We ran binary-encounter-Bethe (BEB) theory on Hartree-Fock orbitals with an ωB97M-V threshold on gaseous Rh(O2CH) (name: (formato)rhodium) (remark: not checked against measurements; Hartree-Fock's electronic state may differ from DFT's) and found that its peak total electron-impact ionization cross section is 10.5 Å² and its electron energy at the peak of the ionization cross section is 88 eV.

When the reaction Si-C + NH3 → Si-NH2 + H-C of one molecule with one Si-C bond in amorphous SiBCN with 8% H (modelled as Si28B24N54C8H10) (at one 1.82 Å bond picked as typical, with the attacked Si bonded to 3 N and 1 C, and the leaving C to 2 B and 2 Si at angles of 104°, 111° and 119° to the bond) is calculated with rev-vdW-DF2 on r2SCAN+rVV10 geometries (remark: the same calculation in r2SCAN+rVV10 missed its lab check on reaction energies; the glass is a bond-switching model; other bonds change too; this glass's gap and easiest reactions may be those of defects), the reaction energy (from the free gas and the empty glass, negative if favourable) is 6.45 eV.

We ran r2SCAN meta-GGA on a Zn atom (bonded to 4 O at 1.93 to 2.05 Å) (the lower in coupling of 2 such) in amorphous gallium zinc oxide with an atomic Ga:Zn ratio of 1:5 (sample 2, generated by quenching, no defect introduced) (remark: such values missed their lab check; a learned potential made the glass) and found that its quadrupole coupling C_Q of ⁶⁷Zn is 20.1 MHz and its field-gradient asymmetry η is 0.33.

We ran r2SCAN+rVV10//rev-vdW-DF2 on HCl on Al-terminated RuAl(100) (remark: the same calculation in rev-vdW-DF2 missed its lab check on binding energies) and found that its harmonic free energy of adsorption at 10 Pa (200 °C) is 0.66 eV, its harmonic free energy of adsorption at 10 Pa (300 °C) is 0.86 eV and its harmonic free energy of adsorption at 10 Pa (400 °C) is 1.06 eV.

When the V_Si–H complex in TiSi₂ [Cmcm] (lowest-energy V_Si site, H coordination: 3 Ti + 3 Si, incl. E_f(V_Si), μ_H from H₂(g), μ_Si from pure Si) is calculated with r2SCAN meta-GGA (remark: not checked against measurements), the solution energy (without zero-point energy) is 0.81 eV and the solution energy (with zero-point energy) is 0.81 eV.

When the oxidative addition W(CO)₅(g) + Si₂H₆(g) → W(SiH₃)₂(CO)₅(g) is calculated with transition-state theory with Eckart tunneling on PW6B95-D3(BJ)//ωB97X-D3(BJ) (ωB97X-V for some structures) (remark: the same calculation in ωB97M-V missed its lab check on rates; overstated, as the saddle lies below the reactants; may be far slower at low pressure), the log10 of the rate constant in cm³ molecule⁻¹ s⁻¹ (100 °C, high-pressure limit) is -10.8, the log10 of the rate constant in cm³ molecule⁻¹ s⁻¹ (200 °C, high-pressure limit) is -11.5, the log10 of the rate constant in cm³ molecule⁻¹ s⁻¹ (300 °C, high-pressure limit) is -11.9 and the log10 of the rate constant in cm³ molecule⁻¹ s⁻¹ (400 °C, high-pressure limit) is -12.2.

When the reaction Si-CH3 + HBr → Si-Br + CH4 of one molecule with one Si-CH3 bond in hydrogenated amorphous SiCN with 39 atomic percent hydrogen (simulated as Si₃₆N₂₂C₂₈H₅₄) (attack at the Si of one SiN2C2 unit, 1.86 Å bond taken as typical, leaving C attached to 3 H and 1 Si at 110°, 110° and 113° to this bond) is calculated with r2SCAN+rVV10 (remark: barely checked against measurements; the glass is a bond-switching model; probably about 0.2 eV too low, to judge by coupled cluster on molecules; the highest of 2 saddles), the transition-state energy (relative to the free gas and the empty glass) is 0.96 eV and the activation barrier (from the molecule's lowest state beside the bond) is 1.11 eV.

When an ordered monolayer of the thiol C12H26S (R-SH → RS* + ½ H2, R = dodecyl) on bare Cu(111) substrate (coverage 4.55 molecules nm⁻², 1 per surface cell) is calculated with rev-vdW-DF2 (remark: not checked against measurements; without the metal adatoms that real thiolates bind), the reaction energy per molecule (from the uncoated surface and the gas, negative if favourable) is -2.05 eV and the reaction energy per area (from the uncoated surface and the gas, negative if favourable) is -9.3 eV/nm².